Crystal & System & Theory & Remark & Binding energy per atom against isolated adatoms (positive if bound) [eV] & Energy to detach one atom as an isolated adatom [eV] & Energy per atom relative to the bulk metal [eV] & Binding energy per atom against free atoms (positive if bound) [eV] \\
\hline
Mo_2 cluster on the clean α-Al$_2$O$_3$(0001) surface & minimum-energy configuration found, non-reacted with the surface & r2SCAN+rVV10 & this method missed its lab check; the flat form isn't level & 1.31 & 2.62 & 3.40 & 2.59 \\
2-atom nickel cluster on the (0001) surface of ruthenium & minimum-energy configuration found, non-reacted with the surface & r2SCAN+rVV10 & this method missed its lab check & 0.11 & 0.23 & 0.69 & 4.16 \\